According to DD-PBE0 on HSE06 geometries, a V_B-C_B pair in zincblende BN (charge +1, spin 3/2, about Cs symmetry, nucleus: B with 4 N at 1.53 to 1.58 Å, 1.53 Å from the atom with the most spin) has a ¹¹B isotropic HFCC of -6.49 MHz, a ¹¹B anisotropic hyperfine constant b (A∥ = a + 2b) of 1.08 MHz, a boron-11 quadrupole coupling constant (QCC) of 0.28 MHz and an atomic spin population (Voronoi partitioning) of -0.004 electrons.